Computed values

DFT (LDA) run on ordered MgSe₀.₂₅Te₀.₇₅ (P3m1), under biaxial strain of -0.5% in the (0001) plane finished: elastic strain energy = 0.329 meV atom⁻¹, ⟨σ∥⟩ (tension positive) = -0.323 GPa